r²SCAN predicts that Ac₂O₃ in P-3m1 ((0001) in-plane biaxial strain of -3%, no out-of-plane cell relaxation) has a calculated lowest direct bandgap of 4.297 eV.
DD-r²SCANH gives V2MoO8 in Cmm2 a calculated lowest direct bandgap of 2.764 eV.
HSE06+D3 gives C₃H₁₂AlN in R3m (under 2 GPa pressure) a calculated lowest direct bandgap of 6.836 eV.
M06-HF predicts that GaBPAs in Pmm2 has a calculated lowest direct bandgap of 5.309 eV.
r²SCAN gives TiSSe in I2₁2₁2₁ (+1% [010] uniaxial strain) a calculated lowest direct bandgap of 1.664 eV.
MN15 gives Bi₂CaO₆ in P-31m (+0.5% (10-10) biaxial strain) a calculated lowest direct bandgap of 4.699 eV.
evGW0@PBEsol predicts that GaInCu₂Se₄ in I-4 has a calculated lowest direct bandgap of 2.486 eV.
HSE gives Lu₂O₃ in P-3m1 (same cell size and shape as Tb₂O₃) a calculated lowest direct bandgap of 5.193 eV. Experimentally, unstrained Lu2O3 (Ia-3) has a band gap of 5.5 eV.